Computed values

tetragonal AlIn4N5 (I-4m2, tetragonal) by HSE -> calculated band gap 1.06 eV
TiCuGe (P-62m) by GGA-PBEsol -> calculated band gap 0.00 eV
rhombohedral InCdSbS (R3m, rhombohedral) by r²SCAN -> volume per atom 30.5 Å³/atom
Ba3SSe2 (P-3m1) by r²SCAN -> directionally averaged hole effective mass (harmonic mean) 0.572 m_0